[r²SCAN shifted to the HSE06 gap] magnesium rhodium selenide MgRh₂Se₄ (Fd-3m, no. 227): direct optical absorption coefficient α at λ = 589 nm = 9.8 per μm, theoretical maximum power conversion efficiency of a 0.5 μm thick solar cell from direct absorption = 22.7 %
[r²SCAN+rVV10 shifted to the HSE06 gap] Rb₂SiBr₆ (Fm-3m, no. 225): direct optical absorption coefficient α at λ = 589 nm = 0.00 per μm, theoretical maximum power conversion efficiency of a 0.5 μm thick solar cell from direct absorption = 2.2 %
[r²SCAN shifted to the HSE06 gap] cesium barium plutonium oxide Cs₂BaPuO₆ (Fm-3m, no. 225): direct optical absorption coefficient α at λ = 589 nm = 0.00 per μm, theoretical maximum power conversion efficiency of a 0.5 μm thick solar cell from direct absorption = 3.3 %
[r²SCAN shifted to the HSE06 gap] GaV₄Te₄Se₄ (F-43m, no. 216): direct optical absorption coefficient α at λ = 589 nm = 15 per μm, theoretical maximum power conversion efficiency of a 0.5 μm thick solar cell from direct absorption = 11.5 %
[r²SCAN+rVV10 shifted to the HSE06 gap] Sr₆Sn₂NF (Fm-3m, no. 225): direct optical absorption coefficient α at λ = 589 nm = 28 per μm, theoretical maximum power conversion efficiency of a 0.5 μm thick solar cell from direct absorption = 5.9 %
[r²SCAN+rVV10 shifted to the HSE06 gap] cesium sodium thallium bromide Cs₂NaTlBr₆ (Fm-3m, no. 225): direct optical absorption coefficient α at λ = 589 nm = 0.00 per μm, theoretical maximum power conversion efficiency of a 0.5 μm thick solar cell from direct absorption = 13.7 %
[r²SCAN shifted to the HSE06 gap] intermetallic ZrRhBi (F-43m, no. 216): direct optical absorption coefficient α at λ = 589 nm = 11 per μm, theoretical maximum power conversion efficiency of a 0.5 μm thick solar cell from direct absorption = 20.6 %
[r²SCAN shifted to the HSE06 gap + spin-orbit coupling] intermetallic CsK₂Bi (Fm-3m, no. 225): direct optical absorption coefficient α at λ = 589 nm = 24 per μm, theoretical maximum power conversion efficiency of a 0.5 μm thick solar cell from direct absorption = 19.3 %
[r²SCAN+rVV10 shifted to the HSE06 gap] Ce3Au3Bi4 (I-43d): direct optical absorption coefficient α at λ = 589 nm = 75 per μm, theoretical maximum power conversion efficiency of a 0.5 μm thick solar cell from direct absorption = 25.9 %
[r²SCAN shifted to the HSE06 gap + spin-orbit coupling] Cs₂PbGeCl₆ (Fm-3m, no. 225): direct optical absorption coefficient α at λ = 589 nm = 4.1 per μm, theoretical maximum power conversion efficiency of a 0.5 μm thick solar cell from direct absorption = 28.1 %
[r²SCAN shifted to the HSE06 gap] intermetallic BaSrSn (F-43m, no. 216): direct optical absorption coefficient α at λ = 589 nm = 23 per μm, theoretical maximum power conversion efficiency of a 0.5 μm thick solar cell from direct absorption = 23.1 %
[r²SCAN shifted to the HSE06 gap] Cs₃Re₄O₄(PO₄)₃ (P-43m, no. 215): direct optical absorption coefficient α at λ = 589 nm = 2.9 per μm, theoretical maximum power conversion efficiency of a 0.5 μm thick solar cell from direct absorption = 17.8 %
[r²SCAN shifted to the HSE06 gap] tantalum iridium silicide TaIrSi (F-43m, no. 216): direct optical absorption coefficient α at λ = 589 nm = 0.00 per μm, theoretical maximum power conversion efficiency of a 0.5 μm thick solar cell from direct absorption = 10.0 %
[r²SCAN+rVV10 shifted to the HSE06 gap] cesium lead tin chloride Cs₄PbSn₃Cl₁₂ (Im-3m, no. 229): direct optical absorption coefficient α at λ = 589 nm = 6.3 per μm, theoretical maximum power conversion efficiency of a 0.5 μm thick solar cell from direct absorption = 30.9 %
[r²SCAN shifted to the HSE06 gap] cubic Ca₃AsN: direct optical absorption coefficient α at λ = 589 nm = 4.1 per μm, theoretical maximum power conversion efficiency of a 0.5 μm thick solar cell from direct absorption = 29.8 %
[r²SCAN+rVV10 shifted to the HSE06 gap] cesium protactinium selenide CsPaSe₃ (Pm-3m, no. 221): direct optical absorption coefficient α at λ = 589 nm = 28 per μm, theoretical maximum power conversion efficiency of a 0.5 μm thick solar cell from direct absorption = 30.7 %